gaseous SnH3(SiH3) (name: trihydrido(silyl)tin) was studied in binary-encounter-Bethe (BEB) theory on G0W0 levels//ωB97X-D3(BJ) (remark: not checked against measurements), where its electron energy at the peak of the ionization cross section equals 56 eV.